DFT results

Compound  Symmetry  Method  States at the Fermi level [per eV per atom]
Sc5ZrRh6  Cmmm  r²SCAN  0.50